DFT results

Q: What does hybrid DFT (HSE06) give for V_La⁰ (next to 4 Ba and 8 La) in BaLa4 (space group I4/mmm) (25-atom cell, La-rich) (remark: doubtful: it includes the strain energy of another functional's geometry)?
A: The formation enthalpy is 1.4 eV.

Q: What does DFT (r2SCAN) give for P_In⁰ (site 5 of 7) in In7N2PAs4 (space group Imm2) (28-atom cell, from the pure elements)?
A: The formation enthalpy is 0.8 eV.

Task: estimate the r2SCAN+SOC result for V_Nb⁰ (site 2 of 4) in Nb6WIr (space group Amm2) (32-atom cell, from the pure elements) (remark: doubtful: it includes the strain energy of another functional's geometry).
Answer: formation enthalpy 2.4 eV

Q: What does hybrid DFT (HSE06) give for V_Pd⁰ in Ca2RhPdN (space group P4/mmm) (40-atom cell, from the pure elements) (remark: doubtful: it includes the strain energy of another functional's geometry)?
A: The formation enthalpy is 0.7 eV.

Q: What does DFT (r2SCAN) give for V_Mo⁰ in HfMoSi (space group Pnma) (24-atom cell, from the pure elements)?
A: The formation enthalpy is 2.5 eV.

Task: estimate the MACE-MPA-0 (machine-learned potential) result for V_Ni⁰ in Ni (27-atom cell, from the pure elements).
Answer: formation enthalpy 1.6 eV
When Ni (fcc, Fm-3m) is measured, the vacancy formation energy is 1.79 eV.

Task: estimate the PET-OMat-S (machine-learned potential) result for Sr_Ba⁰ in Ba2SrNBi (space group P4/mmm) (30-atom cell, from the pure elements).
Answer: formation enthalpy -0.2 eV

Task: estimate the DFT (r2SCAN) result for As_P⁰ (site 2 of 7) in In7AlP7As (space group Pm) (32-atom cell, from the pure elements).
Answer: formation enthalpy 0.1 eV